4H-carborundum [P63mc], substitutional S impurity at the C site, 4H, hexagonal C site, charge state +2
functional: r2SCAN
S off-site displacement Δr: 0.01 Å

zinc-blende Ge0.5Si0.5 [F-43m], substitutional S impurity at the Ge site, ordered structure, charge state +1, 1 unpaired electron
functional: r2SCAN
remark: rough, as its electronic state depends on the k-points; its structure depends on the supercell's size
S off-site displacement Δr: 0.26 Å